DFT results

When ordered ZrBr1.5Cl1.5 (Pm, monoclinic) is calculated with r²SCAN+rVV10 shifted to the HSE06 gap, the energy at which direct absorption first reaches 10 per micrometre is 1.30 eV and the theoretical maximum power conversion efficiency of a 0.5 μm thick solar cell from direct absorption is 24.0 %.
We ran r²SCAN on TaNbPd (I4mm, tetragonal) and found that its perceptual lightness L* is 82, its CIE 1976 a* coordinate is 1, its CIE 1976 b* coordinate is 3 and its chroma in the CIE L*a*b* colour space is 3.